Calculated properties

When an N atom (bonded to 1 H at 1.02 Å and 2 Si at 1.77 to 1.80 Å; 1.8 Å into the amorphous Si3N4 from the interface at the N face (000-1) of GaN) in a stack of Si3N4/GaN (polar faces) is calculated with r²SCAN ΔSCF on HSE06 geometries (remark: atoms' shifts narrowly missed their lab check; one small model of the interface; includes this model's interface dipole), the EB − ⟨EB⟩ for N 1s (average taken inside the GaN) is 0.80 eV.
When an N atom (bonded to 2 C and Hf, and to Si of the surface; one of 2 alike) of intact adsorbed HfCp(NMe2)3 on dried amorphous SiO2, with strained, exposed Si and 1.4 free OH per nm² (coverage 0.69 per nm²) is calculated with HSE06 ΔSCF on r²SCAN+rVV10 geometries (remark: not checked against measurements; one small patch, and a learned potential made the glass; the surface is metastable, as it has a lower form; partly dissociated, with a bond stretched by over 18%), the binding-energy shift of the N 1s photoelectron line from that of N with 2 C and one Hf as bonded neighbours in the gaseous HfCp(NMe2)3 precursor is 2.04 eV.
When carbon at an interstitial site (C_i) in AlN (charge +2, atom: N with 1 C at 1.19 Å and 3 Al at 2.09 Å, 1.2 Å from the defect) is calculated with PBEsol ΔSCF on r²SCAN geometries (remark: such values missed their lab check), the N 1s binding energy shift with respect to the pristine bulk is 4.27 eV.
When an N atom (in C2H10HfN3; bonded to 2 C and Hf; accepting an H bond from N) of the adsorbed product of the step N-Hf(NH2)(NMe2)2* + NH3 → N-Hf(NH2)2(NMe2)* + HNMe2 (earlier: Hf(NMe2)4 binds at N-H and loses NMe2 as HNMe2, then NH3 replaces the grafted group's NMe2 with NH2, releasing HNMe2) on β-Si3N4(0001) with 6.0 NH2 and 6.0 NH per nm² (coverage 0.67 per nm²) is calculated with PBEsol ΔSCF on r²SCAN+rVV10 geometries (remark: not checked against measurements; the product may have lower forms), the ΔEB(N 1s) vs. N bonded to 2 C and 1 Hf in Hf(NMe2)4(g) is -1.70 eV.
When an N atom (in C9H17HfN2; bonded to 2 C and Hf) of reacted HfCp(NMe2)3 (split into C9H17HfN2 (on Mo and O) and C2H6N (on Mo)) on Mo(110) slab with a p(2×1) array of O adatoms in threefold-coordinated hollows (½ monolayer) (adsorption density 0.89 nm⁻²) is calculated with r²SCAN ΔSCF on r²SCAN+rVV10 geometries (remark: not checked against measurements; other products may be lower; the hole is probably overscreened in this small cell), the ΔEB(N 1s) relative to gas-phase CpHf(NMe2)3 (N bound to 2 C and Hf), with Φ of the adsorbate-free surface added to the adsorbate's EB is 0.04 eV and the final-state (screening) part of the N 1s shift (relative to N bonded to 2 C and Hf in gaseous HfCp(NMe2)3, after adding the adsorbate-free surface's work function) is -1.58 eV.
We ran r²SCAN ΔSCF on r²SCAN+rVV10 geometries on an N atom (bonded to 2 H and C, and to Ru of the surface; donating an H bond to O) of intact adsorbed BuNH2 on (2×2)-O/Ru(0001) (0.25 ML, hcp hollow) (adsorption density 0.99 nm⁻²) (remark: not checked against measurements) and found that its core-level N 1s binding-energy shift (relative to N bonded to 2 H and C in gaseous BuNH2, after adding the adsorbate-free surface's work function) is 0.05 eV, its initial-state part of the N 1s shift (relative to N bonded to 2 H and C in gaseous BuNH2, after adding the adsorbate-free surface's work function) is 2.98 eV and its final-state (screening) part of the N 1s shift (relative to N bonded to 2 H and C in gaseous BuNH2, after adding the adsorbate-free surface's work function) is -2.93 eV.
When an N atom (in C6H18HfN3; bonded to 2 C and Hf, and to Zr of the surface; one of 2 alike) of the adsorbed product of the step O-H* + Hf(NMe2)4 → O-Hf(NMe2)3* + HNMe2 on hydroxylated m-ZrO2(-111) at a bridging OH coverage of 4.5 nm⁻² (adsorption density 0.75 nm⁻²) is calculated with HSE06 ΔSCF on r²SCAN+rVV10 geometries (remark: not checked against measurements; the product may have lower forms), the ΔEB(N 1s) vs. N bonded to 2 C and 1 Hf in Hf(NMe2)4(g) is -0.25 eV.
When a vacancy of O next to a vacancy of Si in Si2N2O in Cmc21 (charge -2, atom: N with 2 Si at 1.62 Å, 1.9 Å from the defect) is calculated with HSE06 ΔSCF on r²SCAN geometries (remark: such values missed their lab check), the N 1s binding energy shift with respect to the pristine bulk is -4.20 eV.
When an N atom (bonded to 2 C, and to Hf of the surface) of intact adsorbed pyridine on clean (-111)-oriented monoclinic HfO2 surface (adsorption density 0.76 nm⁻²) is calculated with HSE06 ΔSCF on r²SCAN+rVV10 geometries (remark: not checked against measurements), the core-level N 1s binding-energy shift (relative to N bonded to 2 C in gaseous pyridine) is 0.79 eV.
We ran r²SCAN ΔSCF on P on Ga's site in wurtzite GaN in P63mc (charge +2, atom: N with 1 P at 1.69 Å and 3 Ga at 2.07 to 2.08 Å, 1.7 Å from the defect) (remark: such values missed their lab check) and found that its N 1s binding energy shift with respect to the pristine bulk is 1.80 eV, its N 1s BE shift due to initial-state effects, relative to the perfect lattice is 1.73 eV and its screening contribution to the N 1s binding-energy shift with respect to the pristine crystal is 0.07 eV.
When an N atom (bonded to 1 H at 1.01 Å and 3 Ga at 1.95 to 1.96 Å; bonded to the added H; 3.5 Å into the GaN from the interface at the N face (000-1) of GaN) at interstitial H (charge +1; 2.5 Å into the GaN from the interface at the N face (000-1) of GaN) in a stack of SiO2 on the polar faces of GaN is calculated with r²SCAN ΔSCF on HSE06 geometries (remark: atoms' shifts narrowly missed their lab check; one small model of the interface), the ΔBE(N 1s) vs. the interior average of defect-free GaN is 1.31 eV.
We ran HSE06 ΔSCF on r²SCAN geometries on a nitrogen vacancy defect (Vac_N) in c-BN (charge -1, atom: N with 4 B at 1.54 to 1.56 Å, 2.6 Å from the defect) (remark: such values missed their lab check) and found that its N 1s binding energy shift with respect to the pristine bulk is -0.83 eV.
When an N atom (bonded to 2 C and Zr) of intact adsorbed Zr(NEtMe)4 on bare CoSi2(111), ending in a Si-Co-Si trilayer (coverage 0.91 per nm²) is calculated with RPBE ΔSCF on r²SCAN+rVV10 geometries (remark: not checked against measurements; the hole is probably overscreened in this small cell), the core-level N 1s binding-energy shift (relative to N bonded to 2 C and Zr in gaseous Zr(NEtMe)4, after adding the adsorbate-free surface's work function) is 0.43 eV.
When an N atom (bonded to 1 Al at 1.86 Å and 3 Ti at 1.97 to 2.03 Å; bonded to the added Al; in the electrode's outer plane) at Al on Ti's site (0.9 Å outside the electrode's outer plane) in a stack of TiN(001)–amorphous HfO2–TiN(001) junction with O added at an areal density of 5.2 nm⁻² is calculated with r²SCAN ΔSCF (remark: atoms' shifts narrowly missed their lab check; one small model of the interface; the stack has a lower, rebuilt form; includes a wider rearrangement of the stack; atoms move off their sites), the N 1s core-level shift relative to the same atom in the defect-free structure is -0.47 eV.
We ran PBEsol ΔSCF on r²SCAN+rVV10 geometries on an N atom (in C6H18N3Sn; bonded to 2 C and Sn) of the adsorbed product of the step O-H* + Sn(NMe2)4 → O-Sn(NMe2)3* + HNMe2 on hydroxylated wurtzite ZnO(0001), with 5.6 bridging OH per nm² (coverage 0.92 per nm²) (remark: not checked against measurements; the slab has an unscreened polarization field; the product may have lower forms) and found that its nitrogen 1s binding energy minus that of nitrogen bonded to 2 carbon atoms and one tin atom in gaseous Sn(NMe2)4 is -2.27 eV.
When a substitutional nitrogen dopant next to a substitutional carbon dopant (N_Si–C_Si) in Si (charge -1, atom: N with 3 Si at 1.83 Å, part of the defect) is calculated with r²SCAN ΔSCF (remark: such values missed their lab check; one k-point can split like atoms by about 0.3 eV), the N 1s core-level binding energy shift relative to substitutional N on the Si site in charge state -1 is 0.28 eV, the initial-state N 1s binding-energy shift with respect to the N_Si defect with charge -1 is 0.15 eV and the N 1s XPS shift due to final-state effects (referenced to nitrogen substituting for silicon in the -1 charge state) is 0.13 eV.